Simulation summary

Calculations on a nearest-neighbor Sn_Hf–C_O pair in monoclinic HfO2 (O site with 3 Hf ligands, mean bond length 2.08 Å, net spin moment 1 μB when the charge is +1 and 2 μB when it is 0) with DFT-r2SCAN (remark: one charge is never the lowest (negative U); the spin is unsure; such values missed their lab check) yield an E(q = +1, Req of q = 0) − E(q = +1, Req of q = +1) of 2.14 eV.

With r²SCAN+rVV10, we obtain for a short-circuited metal-insulator-metal stack (metal: Al(111), insulator: wurtzite AlN(0001)) (8 cation planes thick, fcc Al strained to fit the film, abrupt single-domain model, polarized from bottom to top, with one N vacancy in the layer of cation plane 6 from the bottom, one per 58 Å², neutral cell, planes counted from the interface that the polarization points away from) (remark: not checked against measurements; an electrode reconstructed) an out-of-plane polar cation–anion displacement δz in cation plane 1 of 0.55 Å, an out-of-plane polar cation–anion displacement δz in cation plane 2 of 0.56 Å, an out-of-plane polar cation–anion displacement δz in cation plane 3 of 0.56 Å, an out-of-plane polar cation–anion displacement δz in cation plane 4 of 0.56 Å, an out-of-plane polar cation–anion displacement δz in cation plane 5 of 0.57 Å and an out-of-plane polar cation–anion displacement δz in cation plane 6 of 0.62 Å.